Calculated properties

When the ligand transfer F* + TiCl4 → Cl* + TiFCl3, which hands Cl to the added Zn atom (originally bonded to 5 F) on ZnF2(110) with a single ZnF2 unit added (1.65 nm² surface cell) is calculated with HSE06-D3(BJ)//r2SCAN+rVV10 (remark: r2SCAN+rVV10 missed its lab check on barriers; a higher saddle may lie on the way; a lower path may exist; the saddle may be that of another motion), the activation energy E_a, referenced to the adsorbed state is 0.41 eV, the transition-state energy vs. reactants at infinite separation is -1.33 eV and the reverse barrier height referenced to the adsorbed products is 0.04 eV.

We ran HSE on C_Al in corundum (Al2O3) (total magnetic moment 0 μB for q = -1 and 1 μB for q = -2, metastable configuration at q = -1) (remark: it has rearranged away from the named sites; one charge is never the lowest (negative U)) and found that its trap level E_t − E_v (-/2-) is 5.64 eV and its trap depth E_c − E_t (-/2-) is 2.47 eV.

When the removal of one surface atom as GeF2(g) on H-passivated Ge(111) slab, one H per top Ge atom, with 1.6 HF per square nanometre adsorbed on it (1.25 nm² surface cell) is calculated with rev-vdW-DF2//r2SCAN+rVV10 (remark: not checked against measurements; a rebuilt layer, which a real surface needn't reach; an upper bound), the energy cost of removal at the easiest site found, with any ligands abstracted from the surface is 2.08 eV.

When the reaction SiH3N(CH3)2* → SiH2N(CH3)2* + H* on Si-terminated tetragonal MoSi2(112) precovered with 16.9 Si per nm² (1.24 nm² cell) is calculated with rev-vdW-DF2 (remark: this method missed its lab check on clean surfaces' barriers; the surface itself rearranges; the layer has a lower arrangement that the search missed; the layer rearranges into a lower form than its reference), the activation energy from the adsorbed reactant is 1.00 eV.

When an unsupported 6-cation-layer ZrO2 (-111) slab cleaved from the monoclinic P21/c phase (adsorbate-free, 2 Sc substituted for Zr and 1 O removed per 44 Å² cell, Sc one cation layer below the outermost) is calculated with PBEsol on r2SCAN+rVV10 geometries (remark: not checked against measurements; includes a move of the O vacancy to the surface), the scandium dissolution energy (bixbyite Sc2O3 in, monoclinic ZrO2 out) is 0.419 eV per Sc and the change in E_vac(dopant side) − E_vac(far side) due to doping is -0.58 eV.

We ran LAK on r2SCAN geometries on an In atom (neighbours O at 2.11, 2.19, 2.19, 2.19 and 2.25 Å; H at 1.89 Å; nearest metal Ga at 3.07 Å; 1.89 Å from the defect) at an O vacancy holding one H (charge -1; as H on metal; the missing O was bonded to 2 In and 1 Ga; nearest metals In at 1.9 Å, In at 2.1 Å, Ga at 2.4 Å, Ga at 3.3 Å and Ga at 3.4 Å) in amorphous In-Ga-Zn oxide (In:Ga:Zn = 3:2:1) (remark: such values missed their lab check, which had only other elements; a learned potential made the glass; it may ionize in a larger cell; metals trap two of the electrons, and in HSE06 such forms are almost never as stable as charge +1) and found that its ¹¹⁵In NMR quadrupolar coupling parameter C_Q is 149 MHz and its EFG asymmetry parameter η is 0.56.

We ran CCSD(T)//ωB97X-D3(BJ) on the gas-phase dissociative ionization e⁻ + BMe(NMe2)2 → B(NMe2)2⁺ + CH3 + 2 e⁻ (remark: not checked against measurements) and found that its thermochemical threshold at 0 K is 9.20 eV.

When gaseous Mg(SiMe3)Cl (name: chloro(trimethylsilyl)magnesium) is calculated with G0W0@ωB97X-D3(BJ)//ωB97X-D3(BJ), the IE of occupied level 1, numbered from the top with degenerate levels merged is 8.7 eV.

When Si_O in cubic La2O3 (space group Ia-3) is calculated with r²SCAN (remark: this charge state isn't settled), the on-site magnetic moment of Si in the +5 charge state, integrated over the PAW sphere is 0.00 Bohr magnetons and the on-site magnetic moment of Si in the +3 charge state, integrated over the PAW sphere is 0.01 Bohr magnetons.

We ran r²SCAN on an ordered alloy with Ga on 1 of 16 Mo sites in Mo (space group Im-3m) (neutral Mo15Ga cell of symmetry Pm-3m, in tension along [100], other stresses relaxed) and found that its true stress at 1% elongation is 3.38 GPa, its true stress at 2.5% elongation is 8.09 GPa, its true stress at 5% elongation is 15.0 GPa, its true stress at 7.5% elongation is 20.3 GPa, its true stress at 10% elongation is 24.3 GPa and its true stress at 12.5% elongation is 25.7 GPa.

We ran HISS on the V_Ga–Fe_Ga pair in wurtzite GaN (μ_tot(q = 0) = 2 μB, μ_tot(q = -1) = 3 μB) (remark: the spin is unsure; may be a broken-symmetry spin state; such values missed their lab check) and found that its structural relaxation energy of the q = 0 state from the atomic positions of the q = -1 state is 0.69 eV, its HR factor, q = 0, starting at the q = -1 geometry is 16, its effective vibrational quantum ħΩ at charge 0 along the generalized coordinate Q between charge states 0 and -1 is 37 meV, its structural relaxation energy of the q = -1 state from the atomic positions of the q = 0 state is 0.72 eV, its HR factor, q = -1, starting at the q = 0 geometry is 16 and its effective vibrational quantum ħΩ at charge -1 along the generalized coordinate Q between charge states 0 and -1 is 40 meV.

When CHC(O)CCHCO* → CHCC(CH)O* + CO* on Ir(100) is calculated with r2SCAN+rVV10//rev-vdW-DF2 (remark: not checked against measurements), the energy of reaction with all species adsorbed separately is -0.97 eV.

When the reaction Ni(Me-amd)2* → Ni(Me-amd)* + Me-amd* on Ni/Si-terminated NiSi(111) precovered with 7.8 Ni per nm² (1.54 nm² cell, Me-amd: N,N'-dimethylacetamidinate) is calculated with optB88-vdW//rev-vdW-DF2 (remark: the same calculation in rev-vdW-DF2 missed its lab check on clean surfaces' barriers; the surface itself rearranges; the saddle has no imaginary mode on a rigid slab), the activation energy from the adsorbed reactant is 0.58 eV.

We ran binary-encounter-Bethe (BEB) theory on G0W0 levels//ωB97X-D3(BJ) on gaseous SiF2ClI (name: chlorodifluoroiodosilane) (remark: not checked against measurements) and found that its peak position of the electron-impact ionization cross section is 75 eV.

When a Zn atom (bonded to 3 O; to 4 O without the defect; 1.91 Å from the defect) at an O vacancy (charge 0; the missing O was bonded to 1 Ga and 3 Zn; nearest metals Ga at 1.6 Å, Zn at 1.7 Å, Zn at 1.9 Å, Zn at 2.4 Å and Zn at 3.4 Å) in amorphous oxide with a metal composition of In:Ga:Zn = 2:1:3 is calculated with HSE06 on r2SCAN geometries (remark: such values missed their lab check; a learned potential made the glass), the C_Q(⁶⁷Zn) is 17.4 MHz.

When an Al atom (in CH3Al; bonded to C, and to 4 W of the surface) of the adsorbed product of the step AlMe2* → AlMe* + Me* (earlier: AlMe3 monomer dissociates at its bond to Me) on bare W(110) (coverage 0.88 per nm²) is calculated with RPBE ΔSCF on r2SCAN+rVV10 geometries (remark: not checked against measurements; the product may have lower forms), the core-level Al 2p3/2 binding-energy shift (relative to Al bonded to 3 C in gaseous AlMe3, after adding the adsorbate-free surface's work function) is -2.68 eV.

When polar Pca2₁ ZrO2 with cation-site fractions of 3.12% Ba and 3.12% W (at zero stress, single quasirandom Zr30BaWO64 supercell without domain walls, tensor axes: 1 long axis, 3 along P (P = 0 in fluorite)) is calculated with r²SCAN (remark: not checked against measurements), the effective piezoelectric coefficient d33,f of a clamped film along c is -6.92 pm/V.

We ran PW6B95-D3(BJ)//ωB97X-D3(BJ) on the reactant complex of the gas-phase oxidative addition RhCl(PF3) + CH3OH → RhH(CH3O)Cl(PF3) (triplet) (remark: not checked against measurements) and found that its enthalpy change from the free reactants at 298 K is -64.7 kJ mol⁻¹.

We ran r2SCAN-D4/SMD//B3LYP-D4 on the rupture of the Si–N linkage upon HF2⁻ attack on SiF3–N(SiH3)2 (a molecular model of silicon nitride) in aqueous media (explicit solvation by 2 further H2O, 1 mol dm⁻³ etchant, by an associative mechanism) (remark: this method missed its lab check; ωB97M-V's Si-N barriers are far below those from measured etch rates) and found that its maximum Gibbs energy rise from the reactants or any minimum to a later transition state at 25 °C is 33.1 kJ mol⁻¹ and its log10 of the Eyring rate constant per bond (s⁻¹) at 25 °C and 1 M etchant is 7.0.

When the recoil ejection of Al from the surface of O-modified Al(111) (7.3 O nm⁻² added to the bare surface) (θ = 0° kick along the outward normal to Al, 7.078 eV, anchored by 8 Al-Al and 2 Al-O bonds, 0.70 Å below the highest atom, 0.83 nm² cell, 0 K, single trajectory) is calculated with r2SCAN molecular dynamics, the F_restoring on Al at t = 64.46 fs is 1.47 eV/Å, the F_restoring on Al at t = 81.3 fs is 1.19 eV/Å, the F_restoring on Al at t = 102.3 fs is 0.44 eV/Å and the F_restoring on Al at t = 126.3 fs is 0.31 eV/Å.

We ran HSE06 on r2SCAN+rVV10 geometries on rock-salt MgO with 8 Be for Mg in 16 formula units (one quasi-random cell, stress-free) (remark: not checked against measurements; the rock-salt cell is probably only metastable; the rock-salt cell is far from its ideal form) and found that its formation energy from 0.5 MgO (rock salt) + 0.5 BeO (wurtzite) is 351.5 meV per formula unit.

We ran r²SCAN on P63mc 4H-SiC with 1.56% substitution of Si by S (7.6×10²⁰ cm⁻³) (neutral dopants in a periodic cell, on a hexagonal site adjacent to 4 C, pure-host r2SCAN lattice, site symmetry m, spin-orbit coupling excluded) (remark: not checked against measurements; another form is close in energy, and other methods may prefer it) and found that its valence-band shift ΔE_v relative to the undoped crystal, aligned at the host cores is 0.038 eV, its retained spectral weight at the valence band maximum (VBM) is 87 %, its percentage contribution of sulfur to the valence band maximum (VBM) is 3.7 %, its conduction-band shift ΔE_c relative to the undoped crystal, aligned at the host cores is 0.008 eV, its band-unfolding weight of the CBM state is 64 % and its fraction of the conduction band edge state on sulfur is 2.6 %.

When the Nb_Zr–Cl_O pair in m-ZrO2 (lowest-energy configuration for each charge state) is calculated with r²SCAN (remark: one charge would lose its carrier to a band; not checked against measurements), the trap level E_t − E_v (0/-) is 4.16 eV, the dε(0/-1)/dP, referenced to the VBM is 21 meV/GPa and the pressure derivative of the (0/-1) level depth below the conduction-band minimum is -20 meV/GPa.

When the dissociation of adsorbed Al(C2H5)Cl2 into adsorbed Al(C2H5)Cl and Cl on the Al/Ru-terminated RuAl(110) surface is calculated with RPBE//rev-vdW-DF2 (remark: the saddle is mainly another motion than the bond's breaking), the activation energy from the adsorbed reactant is 0.19 eV and the apparent activation barrier, referenced to the gas-phase reactant is -0.86 eV.

When interstitial Si in α-Ga2O3 (space group R-3c) (charge +4, no free-carrier scattering, 1e20 defects/cm³) is calculated with PBEsol (partly with r2SCAN force constants) + T-matrix and Boltzmann transport (remark: the same calculation in r2SCAN missed its lab check on dopants that give free carriers; the defect's scattering is probably a little low), the average inverse relaxation time for phonon-defect scattering at 1.5 THz is 16 ns⁻¹, the average inverse relaxation time for phonon-defect scattering at 2 THz is 53 ns⁻¹, the average inverse relaxation time for phonon-defect scattering at 3 THz is 310 ns⁻¹, the average inverse relaxation time for phonon-defect scattering at 4 THz is 170 ns⁻¹, the average inverse relaxation time for phonon-defect scattering at 6 THz is 210 ns⁻¹ and the average inverse relaxation time for phonon-defect scattering at 8 THz is 250 ns⁻¹.

We ran LC-ωPBE-D3(BJ)/SMD//B3LYP-D4 on H3PO4-induced B–O bond rupture in aqueous solution for the borosilicate glass model B(OH)2-OSi(OH)3 (explicit solvation by 4 further H2O, 1 mol dm⁻³ etchant, by an associative mechanism) (remark: this method missed its lab check) and found that its maximum Gibbs energy rise from the reactants or any minimum to a later transition state at 25 °C is 53.5 kJ mol⁻¹ and its log10 of the Eyring rate constant per bond (s⁻¹) at 25 °C and 1 M etchant is 3.4.

When a shorted MIM structure with rhodium-terminated RhAl(001) plates and a (001)-oriented P4mm PbZr0.5Ti0.5O3 insulator (16 cation planes thick, ending in (Zr,Ti)O2 below and PbO above, ordered alloy, CsCl-type RhAl strained to fit the film, abrupt single-domain model, polarized away from the top interface) is calculated with r2SCAN+rVV10 (remark: the same calculation in HSE06 missed its lab check; the electrode is strained by up to 5.2%; a band edge is near the Fermi level in r2SCAN+rVV10, so carriers may spill into the film), the electron barrier height for polarization directed away from the interface is 1.57 eV, the electron Schottky barrier height with polarization pointing toward the interface is -0.01 eV, the hole barrier Φ_h at the interface with negative bound polarization charge is 1.26 eV and the hole Schottky barrier height with polarization pointing toward the interface is 2.84 eV.

When a Ti atom (bonded to 1 O at 1.80 Å and 4 N at 1.98 to 2.28 Å; 2.3 Å from the defect's centre; in the electrode's outer plane) at an N vacancy (in the electrode's outer plane) in a stack of amorphous Ta2O5 layer between (001)-oriented TiN electrodes with an additional 5.2 oxygen atoms per square nanometre is calculated with r2SCAN ΔSCF (remark: atoms' shifts narrowly missed their lab check; one small model of the interface), the Ti 2p3/2 BE (vs. E_F, calibrated to one measured line) is 455.82 eV and the Ti 2p binding energy shift with respect to the average peak position within the electrode without the defect is 0.77 eV.

We ran r2SCAN+rVV10 on ZnEt2 adsorbed on InP(100)-(2×2), ending in P dimers with one H each (coverage 0.72 × 10¹⁴ cm⁻², molecular state) and found that its E_def(surface) is 0.01 eV, its adsorbate distortion energy is 0.08 eV, its adsorbate-surface interaction energy E_int at the adsorbed geometry is -0.92 eV and its E_c^nl contribution to E_ads is -0.44 eV.

We ran HSE on Pb_Si in α-quartz SiO2 (space group P3221) (charge -1, spin 1/2, about C1 symmetry, nucleus: O with 2 Si at 1.62 Å, 3.28 Å from the atom with the most spin) and found that its oxygen-17 hyperfine interaction tensor eigenvalue closest to zero is -7.97 MHz, its ¹⁷O principal hyperfine coupling constant (middle by magnitude) is -8.03 MHz, its principal component of A(¹⁷O) with the largest absolute value is -11.1 MHz and its core contribution to the ¹⁷O Fermi contact term is 0.53 MHz.

When an O atom (bonded to 3 In and 1 Zn; 3.25 Å from the defect) at an O vacancy (charge 0; the missing O was bonded to 2 In, 1 Ga and 1 Zn; nearest metals Ga at 2.2 Å, Zn at 2.2 Å, In at 2.3 Å, In at 2.6 Å and In at 3.0 Å) in amorphous oxide with a metal composition of In:Ga:Zn = 2:1:1 is calculated with r²SCAN (remark: not checked against measurements; a learned potential made the glass; includes a lasting rearrangement of the glass; with the core hole its sign may differ), the initial-state chemical shift of the O 1s binding energy from its mean in the defect-free film is 0.09 eV and the defect-induced initial-state shift in the O 1s binding energy of the same atom is -0.15 eV.

We ran B3LYP-D4/C-PCM on the fourth transition state in the aqueous cleavage of the Si-N bond of Si(NH2)3-N(SiH3)2 (a cluster model of silicon nitride) by water (helped by acetic acid) (3 further explicit waters, etchant at 1 mol/L, associative path; at this point: Si-N breaks) and found that its Si–N(leaving group) distance is 2.438 angstrom and its absolute value of the imaginary frequency is 149 cm^-1.